Compound	Space group	Case	Method	Remark	Result	experiment
Ti6Ta2Mo(11-20) slab	P-3, No. 147	15.7 Å thick film	r²SCAN-L	-	density of states within about 0.2 eV of the Fermi level 1.193 states/eV per atom	-
BeCd3Te4	I-42m	-	vdW-DF3-opt2	doubtful: it includes the strain energy of another functional's geometry	formation energy -0.36 eV/atom	-
Ba6Au2Al	Fmmm, No. 69	-	PET-OMAD-S (machine-learned potential)	-	shear modulus (Hill average) 10.69 GPa; Young's modulus (Hill average) 26.44 GPa; Poisson's ratio (Hill average) 0.237; longitudinal speed of sound in a polycrystal 2.333 km/s; transverse speed of sound in a polycrystal 1.369 km/s; elastic Debye temperature 131.8 K	-
SnS2	I-42d	-	HSE06 hybrid DFT	-	formation energy -0.36 eV/atom	SnS2 (hexagonal, P-3m1): formation enthalpy = -153.6 kJ/mol, or -0.5307 eV/atom (298.15 K)
Zr5TaRu8AlGa	P2/m, No. 10	-	DFT (PBEsol)	-	density of states within about 0.4 eV of the Fermi level 0.282 states/eV per atom; highest zone-centre vibration of the computed cell 308.0 cm⁻¹; energy of mixing from Zr5TaRu8Ga2 and Zr5TaRu8Al2 in the P2/m structure -0.294 meV/atom	-
TiV3	Fm-3m	neutral V-on-Ti antisite, 32-atom cell, V-rich	HSE06 hybrid DFT	doubtful: it includes the strain energy of another functional's geometry	formation energy -0.17 eV	-
Hf3VS8	P2/m	neutral S vacancy (site 2 of 4), 24-atom cell, from the pure elements	HSE06+D3(BJ)	doubtful: it includes the strain energy of another functional's geometry	formation energy 4.38 eV	-
In3Ga2Al3P8	Pm, No. 6	neutral P_i center, 32-atom supercell, referenced to the pure elements	DFT (PBEsol)	-	formation energy 2.70 eV	-
CaV3O8	C2/m	(110) surface, 9.3 Å film	r²SCAN+rVV10	-	surface energy 1.16 J/m2	-
BaLaNi2As2	P-3m1, No. 164	-	r2SCAN meta-GGA	-	lattice constant a 4.147 Å; lattice constant c 8.960 Å	-
In2SnTeO8(0 1 0) slab	Cmmm, No. 65	10.5 Å thick film	HSE12s+SOC	-	computed smallest direct gap 3.162 eV	-
TlHClBr(0 1 0) slab	Cm, No. 8	10.0 Å thick film	DFT (PBEsol)	-	electron affinity 2.47 eV	-
Nb3SiC	Cmcm, No. 63	B_C center, 1 in every 6 substituted	DFT-LDA	-	density of states within about 0.4 eV of the Fermi level 0.432 states/eV per atom	-
Ba3TaSn2O9	P4/mmm, No. 123	-	HSE06 hybrid DFT	-	density of states within about 0.4 eV of the Fermi level 0.064 states/eV per atom	-
TiMo3Se8	Pmm2, No. 25	neutral Vac_Se center (site 3 of 4), 48-atom supercell, referenced to the pure elements	rVV10	-	formation energy 2.85 eV	-
BiInSb2Te6	Cm, No. 8	Br_Te center (site 3 of 6), 1 in every 18 substituted	HSE06+D3(BJ)	-	computed widest gap near the Fermi level 0.249 eV; computed gap between filled and empty levels 0.000 eV	-
Y5GaAl4	P4/mmm	(110) surface, 10.1 Å film	HSE12s	-	work function 3.32 eV	-
Ag2H2F5(0 1 0) slab	Immm, No. 71	9.6 Å thick film	HSE03	doubtful: it includes the strain energy of another functional's geometry	surface energy 0.09 J/m2	-
BaAu2Sn	R-3m, No. 166	Cu_Au center, 1 in every 16 substituted	r²SCAN+SOC	-	density of states within about 0.4 eV of the Fermi level 0.423 states/eV per atom	-
NiPtSi4	P4/mmm, No. 123	-	r2SCAN meta-GGA	-	lattice constant a 3.929 Å; lattice constant c 5.646 Å; density 6.975 g/cm³; mean distance to the nearest neighbour 2.381 Å; mean distance from Si to its 10 nearest neighbours 2.644 Å	-
SrSiAs2	-	(110) thin film, ~10 Å thick, indexed on the ordered crystal's axes, outermost As replaced by Bi	HSE06 hybrid DFT	-	electron affinity 3.29 eV	-
HfTe3 (hafnium tritelluride)	P2_1/m, No. 11	Bi_Hf center, 1 in every 8 substituted	vdW-DF3-opt1	doubtful: it includes the strain energy of another functional's geometry	substitution energy 3.16 eV	-
CdSe	Fm-3m	Bi substituting for Cd, 1 in 16	PET-OMat-S (machine-learned potential)	-	substitution energy 0.19 eV	-
Sc6Zr2Ag	-	(10-10) film, about 15 Å thick (on the ordered crystal's own axes)	BEEF-vdW	-	work function 3.79 eV	-
BaCu2Al(11-20) slab	R-3m, No. 166	12.8 Å thick film	BEEF-vdW	-	work function 3.16 eV	-
TiSn3SSe7	Pm, No. 6	As_Se center (site 3 of 7), 1 in every 14 substituted	HSE06+D3(BJ)	-	computed gap between filled and empty levels 0.000 eV	-
Ta2NiRh3	C2, No. 5	-	DFT (PBEsol)	-	density 14.06 g/cm³; mean distance to the nearest neighbour 2.672 Å; lattice constant a 4.619 Å; lattice constant b 8.341 Å; lattice constant c 4.615 Å; β of the conventional cell 104.3 °	-
Nb2WSi2	P4/mbm	(100) surface, 6.6 Å film	WC	doubtful: it includes the strain energy of another functional's geometry	surface energy 2.69 J/m2	-
enargite Cu3AsS4	-	-	optB88-vdW	-	computed widest gap near the Fermi level 0.959 eV; computed gap between filled and empty levels 0.048 eV	band gap = 1.28 eV (enargite)
beta-WB	Cmcm	Mo substituting for W, 1 in 14	DFT (PBEsol)	-	density of states within about 0.4 eV of the Fermi level 0.383 states/eV per atom	-
SrPd4Bi2	I4/mcm, No. 140	-	DFT (PBEsol)	-	formation energy -0.49 eV/atom	-
CoPSe	P21/c	-	r²SCAN+rVV10	doubtful: the gap is so narrow that the bands may be inverted	hole mass (harmonic mean over directions) 0.351 m_e	-